{"compound": "LiUI6", "space_group": "P-31m", "method": "r2SCAN+rVV10", "VB1–VB2 splitting in the spin channel of the VBM [eV]": 0.17}
{"compound": "Tl2Mn3Br8", "space_group": "C2/m", "method": "r2SCAN+U+rVV10", "VB1–VB2 splitting in the spin channel of the VBM [eV]": 0.01}
{"compound": "CuNiI4", "space_group": "C2", "method": "r2SCAN+U+rVV10", "VB1–VB2 splitting in the spin channel of the VBM [eV]": 0.02}
{"compound": "CeUO4", "space_group": "R-3m", "method": "r2SCAN+U", "VB1–VB2 splitting in the spin channel of the VBM [eV]": 1.00}
{"compound": "LaMnInTe3", "space_group": "Pnma", "method": "r2SCAN+rVV10", "VB1–VB2 splitting in the spin channel of the VBM [eV]": 0.00}
{"compound": "RbBa2USe5", "space_group": "Immm", "method": "r2SCAN+rVV10", "VB1–VB2 splitting in the spin channel of the VBM [eV]": 0.23}
{"compound": "MnTi2SbO8", "space_group": "Cmmm", "method": "r2SCAN+U", "VB1–VB2 splitting in the spin channel of the VBM [eV]": 0.83}
{"compound": "RbTiBr3", "space_group": "P-1", "method": "r2SCAN+U+rVV10", "VB1–VB2 splitting in the spin channel of the VBM [eV]": 0.00}
{"compound": "CsMo4O4(P3O10)(P2O7)2", "space_group": "P-1", "method": "r2SCAN+U", "VB1–VB2 splitting in the spin channel of the VBM [eV]": 0.05}
{"compound": "ZnCo(HPO3)2·5H2O", "space_group": "P-1", "method": "r2SCAN+U", "VB1–VB2 splitting in the spin channel of the VBM [eV]": 0.00, "energy distance to the opposite-spin VBM [eV]": 0.46}
{"compound": "BiCo2BP2O10", "space_group": "P2_1/m", "method": "r2SCAN+U", "VB1–VB2 splitting in the spin channel of the VBM [eV]": 0.00}
{"compound": "Sr2MnSnSe5", "space_group": "Cmc2_1", "method": "r2SCAN+rVV10", "VB1–VB2 splitting in the spin channel of the VBM [eV]": 0.00}
{"compound": "piemontite (Ca2MnAl2Si3O12(OH))", "method": "r2SCAN+U", "VB1–VB2 splitting in the spin channel of the VBM [eV]": 0.00}
{"compound": "Ba2FeSbS5", "space_group": "Pnma", "method": "r2SCAN+rVV10", "VB1–VB2 splitting in the spin channel of the VBM [eV]": 0.03}
{"compound": "cobaltarthurite (CoFe2(AsO4)2(OH)2·4H2O)", "method": "r2SCAN+U", "VB1–VB2 splitting in the spin channel of the VBM [eV]": 0.00, "energy distance to the opposite-spin VBM [eV]": 0.28}
{"compound": "CaCo3(CO3)4", "space_group": "P1", "method": "r2SCAN+U", "VB1–VB2 splitting in the spin channel of the VBM [eV]": 0.00}